{"compound": "InGaZnO4 in a low-density amorphous state at 4.75 g/cm³", "system": "Zn atom (with a share of the trapped electrons; neighbours O at 1.99, 2.00 and 2.04 Å; nearest metal Zn at 2.35 Å; 2.98 Å from the defect) at an O vacancy holding one H (charge -1; as H on metal; the missing O was bonded to 1 In, 2 Ga and 1 Zn; nearest metals Ga at 1.9 Å, Ga at 2.2 Å, In at 2.3 Å, Ga at 2.9 Å and Zn at 3.0 Å)", "method": "LAK on r²SCAN geometries", "remark": "such values missed their lab check; a learned potential made the glass; metals trap two of the electrons, and in HSE06 such forms are almost never as stable as charge +1", "⁶⁷Zn quadrupolar coupling constant C_Q [MHz]": 13.9, "EFG asymmetry parameter η": 0.84}